Simulation summary

Within DFT-PBEsol, HfIrSb in P-42m is found to have an average volume per atom of 21.1 Å^3/atom.
Within HSE06+D3, a sheet of HfSnPtSe6 in Cm (2 layers) is found to have a valence band maximum below the vacuum level of 6.15 eV.
YSeF (101) in P4/nmm (10.1 Å thin film) was studied in r2SCAN+D3(BJ)-ATM, where its conduction band minimum below the vacuum level equals 2.54 eV.
Ga2Sr5Sb in Fmmm was studied in DFT-PBEsol, where its density of states within about 0.4 eV of the Fermi energy equals 0.839 states/eV per atom.
Within rev-vdW-DF2, a 2D sheet of NbTeSeI2 in C2/m (2-layer-thick film) is found to have a conduction band minimum below the vacuum level of 4.27 eV.
Within HSE06+D3(BJ), Nb substituting for Ta in Ta2PdSe6 in C2/m (1 in 6) is found to have a density of states within about 0.4 eV of the Fermi energy of 0.112 states/eV per atom.
A tellurium atom occupying a sulfur lattice site (TeS) (site 2 of 3) in Sr2SiS4 in P2_1/m (substitution level 1/16) was studied in hybrid DFT (HSE06), where its substitution energy equals 1.17 eV.
Within DFT (LDA), a neutral tellurium monovacancy (VTe) (next to 4 Zn) in ordered Mg0.25Zn0.75S0.75Te0.25 in P3m1 (48-atom cell, chemical potentials of the pure elements) (remark: doubtful: it includes the strain energy of another functional's geometry) is found to have a defect formation enthalpy ΔHf of 2.80 eV.